Computed values

With DFT (r2SCAN), we obtain for neutral Va_Li (site 2 of 2) in Li₂MgIrO₄ (lithium magnesium iridium oxide) (P2/m) (32-atom supercell) a density of states within about 0.4 eV of the Fermi level of 0.271 states/eV per atom, a spin polarisation near the Fermi level of -77.04 % and a largest spin moment on one atom of 0.753 μB.
Calculations on Au₃InSnBi intermetallic (R3) with r2SCAN+D3(BJ)-ATM yield a density of states within about 0.4 eV of the Fermi level of 0.397 states/eV per atom.
Experiment gives CdTe (F-43m) a shear modulus of 14.2 GPa. Experiment gives CdTe (zincblende, F-43m) a Young's modulus of 37 GPa. With DFT (PBEsol), we obtain for rock-salt CdTe (Fm-3m) a density of states within about 0.4 eV of the Fermi level of 0.492 states/eV per atom, a shear modulus (Hill average) of 21.96 GPa, a Young's modulus (Hill average) of 58.38 GPa, an elastic constant C11 of 106.4 GPa, an elastic constant C12 of 32.16 GPa and an elastic constant C44 of 15.24 GPa.
Calculations on neutral Va_Cr in CrAg₃S₄ (chromium silver sulfide) (I-42m) (32-atom supercell) with DFT (PBEsol) yield a density of states within about 0.4 eV of the Fermi level of 0.537 states/eV per atom, a spin polarisation near the Fermi level of 13.38 % and a largest spin moment on one atom of 0.712 μB.
Calculations on Hf₂ZrTaS₈ (hafnium zirconium tantalum sulfide) (P2/m) with HSE06+D3(BJ) yield a density of states within about 0.4 eV of the Fermi level of 0.206 states/eV per atom.
Calculations on neutral Va_La in MgLaAu₄Zn₂ intermetallic (R-3m) (32-atom supercell) with r2SCAN+SOC yield a density of states within about 0.4 eV of the Fermi level of 0.384 states/eV per atom.
Calculations on neutral Va_Ga in GaAlBi₂ intermetallic (R3m) (28-atom supercell) with DFT (LDA) yield a density of states within about 0.4 eV of the Fermi level of 0.329 states/eV per atom.
With optB88-vdW, we obtain for NbPt₃ intermetallic (P2₁/m) a density of states within about 0.4 eV of the Fermi level of 0.537 states/eV per atom.
Calculations on a neutral Sc vacancy in Mg2Sc3Pd3 (P63/mcm) (32-atom cell) with r2SCAN+SOC yield a density of states within about 0.4 eV of the Fermi level of 0.710 states/eV per atom.
With mBEEF, we obtain for Ta₂Nb₃C₂N₃ (P3m1) a density of states within about 0.4 eV of the Fermi level of 0.432 states/eV per atom.
Calculations on a neutral Nb vacancy (site 2 of 4) in Nb8RuAl3C4 (Imm2) (32-atom cell) with rMS-RPBEl yield a density of states within about 0.4 eV of the Fermi level of 0.406 states/eV per atom.
Calculations on Ga_Al (site 3 of 4) in Ti₃Al₇ intermetallic (P-1) (1 in every 21 substituted) with OFR2 yield a density of states within about 0.4 eV of the Fermi level of 0.459 states/eV per atom.
With hybrid DFT (HSE06), we obtain for neutral Va_Ti in LaTi₂Rh₂ intermetallic (I4/mmm) (25-atom supercell) a density of states within about 0.4 eV of the Fermi level of 0.748 states/eV per atom.
With DFT (PBEsol), we obtain for neutral Mg_Sn in Mg₄Ag₃Sn intermetallic (R-3m) (32-atom supercell) a density of states within about 0.4 eV of the Fermi level of 0.287 states/eV per atom.
Calculations on neutral Geᵢ in MgVGe (magnesium vanadium germanide) (P4/nmm) (24-atom supercell) with r2SCAN+D3(BJ) yield a density of states within about 0.4 eV of the Fermi level of 0.303 states/eV per atom.
Calculations on W_Mo (next to 2 Mo, 6 Si and 4 Ta) in TiMo₂TaSi₄ (titanium molybdenum tantalum silicide) (Pmm2) (1 in every 8 substituted) with DFT (r2SCAN) yield a density of states within about 0.4 eV of the Fermi level of 0.439 states/eV per atom.
With hybrid DFT (HSE06), we obtain for Ni₃Pt₄In intermetallic (Pmmm) a density of states within about 0.4 eV of the Fermi level of 0.318 states/eV per atom, a spin polarisation near the Fermi level of -32.34 % and a largest spin moment on one atom of 1.257 μB.
With hybrid DFT (HSE06), we obtain for W_Al (6-fold site) in δ-Pd₂Al₃ (1 in every 18 substituted) a density of states within about 0.4 eV of the Fermi level of 0.287 states/eV per atom.
With hybrid DFT (HSE06), we obtain for Tl_In in MgIn₂Bi intermetallic (P4/mmm) (1 in every 16 substituted) a density of states within about 0.4 eV of the Fermi level of 0.379 states/eV per atom.
Calculations on HfZr₄Ti₂N₇ (hafnium zirconium titanium nitride) (R3m) with hybrid DFT (HSE06) yield a density of states within about 0.4 eV of the Fermi level of 0.299 states/eV per atom.
Calculations on a neutral Rh vacancy in Fe7Rh (R-3m) (32-atom cell) with DFT (r2SCAN) yield a density of states within about 0.4 eV of the Fermi level of 0.668 states/eV per atom, a spin polarisation near the Fermi level of -57.70 %, a net spin moment of the cell of 79.85 μB and a largest spin moment on one atom of 2.986 μB.
Calculations on neutral Sc_Al (next to 8 Al and 4 Ti) in ScTiAl₆ intermetallic (P4/mmm) (32-atom supercell) with DFT (r2SCAN) yield a density of states within about 0.4 eV of the Fermi level of 0.411 states/eV per atom.
With DFT (PBEsol), we obtain for MoWO3 (R3c) a density of states within about 0.4 eV of the Fermi level of 0.145 states/eV per atom and an energy of mixing from Mo2O3 and W2O3 in the R-3c structure of -10.09 meV/atom.
Calculations on neutral Va_Ga (11-fold site) in Rh₃Ga₄ intermetallic (R-3m) (28-atom supercell) with hybrid DFT (HSE06) yield a density of states within about 0.4 eV of the Fermi level of 0.355 states/eV per atom.
Calculations on P substituting for Te in InTeS (Cmcm) (1 in 12) with DFT (r2SCAN) yield a density of states within about 0.4 eV of the Fermi level of 0.153 states/eV per atom.
With optB88-vdW, we obtain for Zr₂V₃Pt intermetallic (P6₃/mmc) a density of states within about 0.4 eV of the Fermi level of 1.079 states/eV per atom.
With hybrid DFT (HSE06), we obtain for MoPd₃Rh₅ intermetallic (Imm2) a density of states within about 0.4 eV of the Fermi level of 0.700 states/eV per atom.
With DFT (r2SCAN), we obtain for Ti₃VB₄ (titanium vanadium boride) (Cm) a density of states within about 0.4 eV of the Fermi level of 0.446 states/eV per atom and an energy of mixing from VB and TiB in the Cmcm structure of 9.055 meV/atom.
With hybrid DFT (HSE06), we obtain for neutral Va_Bi in InSnBi intermetallic (P3m1) (27-atom supercell) a density of states within about 0.4 eV of the Fermi level of 0.474 states/eV per atom.
With DFT (PBEsol), we obtain for Hf5PtZn4 (P4/mmm) a density of states within about 0.4 eV of the Fermi level of 0.572 states/eV per atom.
With MS-PBEl, we obtain for Ag_Ir (14-fold site) in RuIr₂NiAl₄ intermetallic (P4mm) (1 in every 8 substituted) a density of states within about 0.4 eV of the Fermi level of 0.294 states/eV per atom.
With DFT (r2SCAN), we obtain for RhAl₃ intermetallic (P6₃/mmc) a density of states within about 0.4 eV of the Fermi level of 0.189 states/eV per atom.